compound & space group & theory & calculated band-gap energy [eV] \\
\hline
Ga₂InBAs₄ & Pm, #6 & SCAN & 0.00 \\